DFT results

formula  symmetry  system  theory  specific surface energy [J m-2]
orthorhombic Mg4Ti6O4N5(010) surface  #65  -  r²SCAN  1.03
monoclinic beryllium fluoride (BeF2)  #12  (130) facet  r²SCAN+rVV10  0.51